compound	space group	case	functional	remark	result
C₆H₅Cu₂N₅	P2₁/c	missing Cu atom, site 4e at 0.02 0.07 0.09	hybrid DFT (HSE06)	-	(0/+) thermodynamic transition level above the valence band edge 0.26 eV; (0/+) thermodynamic transition level below the conduction band edge 2.75 eV; (-/0) thermodynamic transition level above the valence band edge 0.90 eV; (-/0) thermodynamic transition level below the conduction band edge 2.10 eV
wurtzite aluminum nitride	P6₃mc	Y at the Al position next to Ga at the Al position	hybrid DFT (HSE06)	shallow levels aren't counted	max. stable charge state 1 e; lower limit of the stable charge-state range 0 e